[r2SCAN+D3(BJ)] chromium dioxide (No. 160): single-crystal elastic constant C44 = 11.74 GPa, Poisson's ratio (Voigt–Reuss–Hill average) = 0.266
[GFN1-xTB (tight binding)] Rh8Cu (I4/mmm): single-crystal elastic constant C44 = 54.28 GPa, Poisson's ratio (Voigt–Reuss–Hill average) = 0.361, longitudinal acoustic velocity (polycrystalline average) = 4.654 km s⁻¹, S-wave velocity of the polycrystalline material = 2.173 km s⁻¹, Θ_D (elastic) = 300.7 K
[MACE-MPA-0 (machine-learned potential)] intermetallic MnFeCo4Ga2 (No. 166), R-3m-ordered, unlike-pair fraction 50%: single-crystal elastic constant C44 = 78.44 GPa, largest normal-mode wavenumber at the simulation cell's Brillouin-zone center = 247.4 cm⁻¹, E − E(R-3m order, 100% unlike pairs) = 53.82 meV per atom, Poisson's ratio (Voigt–Reuss–Hill average) = 0.284, longitudinal acoustic velocity (polycrystalline average) = 5.903 km s⁻¹, S-wave velocity of the polycrystalline material = 3.242 km s⁻¹
[SevenNet-l3i5 (machine-learned potential)] VCrC (vanadium chromium carbide) (No. 162): single-crystal elastic constant C44 = 79.08 GPa, Poisson's ratio (Voigt–Reuss–Hill average) = 0.359, longitudinal acoustic velocity (polycrystalline average) = 7.457 km s⁻¹, S-wave velocity of the polycrystalline material = 3.495 km s⁻¹, Θ_D (elastic) = 535.5 K
[MACE-MPA-0 (machine-learned potential)] MnOs6Ga (P-6m2): single-crystal elastic constant C44 = 110.9 GPa, Poisson's ratio (Voigt–Reuss–Hill average) = 0.316, longitudinal acoustic velocity (polycrystalline average) = 5.104 km s⁻¹, S-wave velocity of the polycrystalline material = 2.650 km s⁻¹, Θ_D (elastic) = 367.4 K
[PET-OMat-S (machine-learned potential)] AgTlTe2 (I-42d), on the lattice of AgInTe2: single-crystal elastic constant C44 = 16.44 GPa, Poisson's ratio (Voigt–Reuss–Hill average) = 0.369, longitudinal acoustic velocity (polycrystalline average) = 2.824 km s⁻¹, S-wave velocity of the polycrystalline material = 1.288 km s⁻¹, Θ_D (elastic) = 132.1 K
[MACE-MPA-0 (machine-learned potential)] TaAu2 (P6/mmm): single-crystal elastic constant C44 = 28.63 GPa, Poisson's ratio (Voigt–Reuss–Hill average) = 0.384, longitudinal acoustic velocity (polycrystalline average) = 4.024 km s⁻¹, S-wave velocity of the polycrystalline material = 1.748 km s⁻¹, Θ_D (elastic) = 227.4 K
[PET-MAD-S 1.6 (machine-learned potential)] ScRu2Sb2 (I4/mmm): single-crystal elastic constant C44 = 13.57 GPa, Poisson's ratio (Voigt–Reuss–Hill average) = 0.400, longitudinal acoustic velocity (polycrystalline average) = 4.586 km s⁻¹, S-wave velocity of the polycrystalline material = 1.876 km s⁻¹, Θ_D (elastic) = 231.0 K